Sn2Pd3Na (#183) by r²SCAN => electric field gradient (EFG) V_zz at sodium nuclei 1.21 ×10²¹ V/m², Na quadrupolar asymmetry parameter η_Q 0.00, magnitude of the Na quadrupole coupling constant 3.04 MHz, position of the highest-frequency peak in the sodium NQR spectrum 1.52 MHz, electric field gradient (EFG) V_zz at palladium nuclei -4.28 ×10²¹ V/m², Pd quadrupolar asymmetry parameter η_Q 0.12
CsAcH2F6 (#15) by HSE => calculated direct gap E_g^dir 8.74 eV, calculated band-gap energy (incl. SOC) 8.66 eV, calculated E_g^dir (with SOC) 8.66 eV
PuCs5O6 (#12) by r²SCAN => B/G 2.09, longitudinal wave speed c_L 3.05 km/s, transverse speed of sound 1.65 km/s, average elastic wave velocity v_m 1.84 km/s, Debye temperature T_D 191 K, glass limit of κ_lat 0.43 W m-1 K-1
NaCu(CO3)2 (R-3) by r2SCAN shifted to the HSE06 gap => zero-frequency electronic refractive index 2.29, electronic dielectric constant 5.23, optical constant n at 589 nm 3.67, long-wavelength birefringence 0.641, birefringence Δn at 589 nm 1.798, E_onset (direct absorption, α = 1/μm) 2.16 eV
B-Nb2O5 (C2/c) by GW (G₀W₀@r2SCAN) => calculated electronic band gap 4.2 eV; vs measured: Nb2O5 (phase not stated): band gap = 3.4 eV (n-type)
LuRhGe (Pnma) by r²SCAN => density of states at the Fermi level 0.34 per eV per atom
CrWB2 (#119) by r²SCAN => V/N 10 Å^3/atom
BiPbLiF8 (#82) by r2SCAN shifted to the HSE06 gap => index of refraction at 589 nm for light polarized perpendicular to the c-axis 1.71, refractive index along the c axis at 589 nm 1.75